First-principles data

1. BiSbS3, 2D slab, uniaxially strained in-plane by -1.5%, normal to a shortest lattice vector: HSE06@PBE (remark: doubtful) conduction band minimum below the vacuum level 4.88 eV
2. Pb2HfZrO6 [P4/mmm], at 3 GPa: DFT (LDA) theoretical min. direct gap 2.375 eV